Calculated properties

When SrCaTe4 in P4/nbm (+1.6% uniaxial strain along [110]) is calculated with HSEsol, the calculated electronic band gap is 0.69 eV. When hexagonal gadolinia in P-3m1, No. 164 is calculated with HSE (remark: doubtful: the k-points may have missed a band edge, or a crossing of bands), the calculated electronic band gap is 5.58 eV. In experiments on Gd2O3 (Ia-3), the band gap is 5.2 eV. When mercury indium bismuth telluride (HgIn₄Bi₄Te) in R3m, No. 160 is calculated with DFT-LDA, the calculated electronic band gap is 0.00 eV. We ran GGA-PBEsol on Ag2Sn2SiGeSe8 in C2 (-2% biaxial strain in the (010) plane) and found that its calculated electronic band gap is 0.00 eV. We ran HSE on Zn₄SeTe₃ in Cmmm, No. 65 and found that its calculated electronic band gap is 0.00 eV. We ran r²SCAN on CaBa₂B₂O₆ in R-3m, No. 166 and found that its calculated electronic band gap is 4.99 eV. We ran HISS on Ag₆Ge₂O₇ in P2₁, No. 4 and found that its calculated electronic band gap is 1.93 eV. When TiPtGe in P4/nmm is calculated with HSE, the calculated electronic band gap is 0.00 eV. We ran HSE03 on the Ru-Fe-Co-Ga compound RuFeCoGa in P-42m, No. 111 and found that its calculated electronic band gap is 0.00 eV. When cobalt zirconium silicide (Co₂ZrSi₂) in I4/mmm, No. 139 (-3% uniaxial strain along [100]) is calculated with HSE12s, the calculated electronic band gap is 0.00 eV. We ran HSE on yttrium heptatantalate in P-6c2, No. 188 and found that its calculated electronic band gap is 4.83 eV. We ran HSE on the Y-Pd-In compound Y₂Pd₂In in P4/mbm, No. 127 (on the lattice of Np2Pd2In) and found that its calculated electronic band gap is 0.00 eV.